Calculated properties

## Cu2FeGeSe4 (I-42m)
PBEsol+DMFT results
largest lasting moment of a d shell in the paramagnet: 3.831 μB
largest instantaneous moment of a d shell: 3.876 μB

## ZrMn2O6 (P-31m), on the lattice of TiMn2O6
PBEsol+DMFT results
largest lasting moment of a d shell in the paramagnet: 2.876 μB
largest instantaneous moment of a d shell: 3.080 μB

## CoIr₂ (P-3m1)
PBEsol+DMFT results
largest lasting moment of a d shell in the paramagnet: 0.657 μB
largest instantaneous moment of a d shell: 1.606 μB
mass enhancement of the quasiparticles: 1.602

## SrIrFeB₂ (I-4m2)
PBEsol+DMFT results
largest lasting moment of a d shell in the paramagnet: 0.648 μB
largest instantaneous moment of a d shell: 1.781 μB
mass enhancement of the quasiparticles: 1.578

## Ti₃Cu₄ (I4/mmm), uniaxially strained by +0.5% along [001]
PBEsol+DMFT results
largest lasting moment of a d shell in the paramagnet: 0.373 μB
largest instantaneous moment of a d shell: 1.698 μB
mass enhancement of the quasiparticles: 1.325

## YRu₂GeP (I4mm)
PBEsol+DMFT results
largest lasting moment of a d shell in the paramagnet: 0.000 μB
largest instantaneous moment of a d shell: 1.441 μB
mass enhancement of the quasiparticles: 1.072

## Mo₃AlGa₂Sb₃ (Fmm2)
PBEsol+DMFT results
largest lasting moment of a d shell in the paramagnet: 0.080 μB
largest instantaneous moment of a d shell: 1.726 μB
mass enhancement of the quasiparticles: 1.085

## Sc₂FeCuCo₄C₂ (I4/mmm), at a pressure of 2 GPa
PBEsol+DMFT results
largest lasting moment of a d shell in the paramagnet: 0.396 μB
largest instantaneous moment of a d shell: 1.771 μB
mass enhancement of the quasiparticles: 1.438